First-principles data

[LDA+SOC] YbMn2Ge2 [I4/mmm], -0.8% biaxial strain in the (001) plane (remark: not the ground state; 4f moments left out): net moment = 0.90 μB per atom
[DFT-HSE06] MnFe3Co3Pt [P4mm], -2% biaxial strain in the (001) plane (remark: not the ground state): net moment = 2.47 μB per atom
[DFT-r2SCAN] orthorhombic Ni2MgO3 [#65]: net moment = 0.20 μB per atom
[DFT-HSE06] tetragonal Zn4Pt5Co [#123]: net moment = 0.28 μB per atom
[DFT-PBEsol] hexagonal Ni5Lu [#191]: net moment = 0.23 μB per atom
[DFT (LDA)] trigonal VNbI6 [#162], +0.75% uniaxial deformation along [11-20]: net moment = 0.37 μB per atom
[r2SCAN+D3(BJ)] C8H5NiS5 [P21]: net moment = 0.05 μB per atom
[LAK] orthorhombic VMg2O3 [#71]: net moment = 0.00 μB per atom
[BEEF-vdW] cubic ReMnSr2O6 [#225], P = 16 GPa (remark: doubtful): net moment = 0.10 μB per atom [measured: ReMnSr2O6 (double perovskite, P21/c) at ambient pressure: saturation moment per atom 0.28 μB (4.2 K, at 5 T)]
[DFT-r2SCAN] cubic FeMnRb2C6N6 [#225], +1% uniaxial deformation along [111]: net moment = 0.06 μB per atom
[HISS] ScFeC2 [Amm2], -0.8% biaxial strain in the (001) plane: net moment = 0.42 μB per atom
[SCAN+rVV10] orthorhombic AlMn3Ta2 [#65]: net moment = 0.31 μB per atom
[DFT (LDA)] tetragonal Co2TiSc [#123]: net moment = 0.00 μB per atom
[MS1] tetragonal SnAlFe [#107], in the FeAlGe lattice: net moment = 0.33 μB per atom
[DFT-HSE06] rhombohedral GaMn2VO6 [#146], +1.6% (0001) biaxial strain: net moment = 1.00 μB per atom
[DFT-r2SCAN] tetragonal Cu3TiHf [#99]: net moment = 0.06 μB per atom
[DFT-HSE06] tetragonal Nb2CrCN2 [#139]: net moment = 0.31 μB per atom
[DFT-r2SCAN] orthorhombic Fe2TiB4 [#71], in the TiIr2B4 lattice: net moment = 0.69 μB per atom
[LDA+U] tetragonal FeCs2BrF6 [#139]: net moment = 0.50 μB per atom
[DFT-r2SCAN] cubic InCuMn2 [#216]: net moment = 0.05 μB per atom
[DFT-PBEsol] Fe3Cu2 [P-3m1]: net moment = 1.61 μB per atom
[DFT-PBEsol] orthorhombic Ti6CuCo5 [#65], +1% (100) biaxial strain: net moment = 0.23 μB per atom
[optPBE-vdW] orthorhombic Al5Cr2V2 [#71], +2% (001) biaxial strain: net moment = 0.20 μB per atom
[DFT-PBEsol] Fe4Se5 [Cmcm] (remark: not the ground state): net moment = 0.62 μB per atom
[DFT-PBEsol] tetragonal CrHf4C2N3 [#107] (remark: not the ground state): net moment = 0.21 μB per atom
[HSE12s] tetragonal CoMn4Hf5 [#123] (remark: doubtful: it relaxed to a cell whose proportions differ from the given one's by over 8%): net moment = 0.90 μB per atom
[SCAN] monoclinic Ni6PdCo2Fe3 [#6]: net moment = 1.37 μB per atom
[mBEEF] NiWO4 [P2/c], +4.5% uniaxial strain along [010], other dimensions held: net moment = 0.33 μB per atom
[DFT-PBEsol] tetragonal PtCu4Ti5 [#123]: net moment = 0.21 μB per atom
[DFT-PBEsol] monoclinic MnLaO3 [#12] (remark: not the ground state): net moment = 0.00 μB per atom
[DFT (LDA)] tetragonal MnLi4Te4 [#121]: net moment = 0.33 μB per atom
[PBEsol+SOC] tetragonal PbMnSr [#129], in the SrMnGe lattice: net moment = 0.86 μB per atom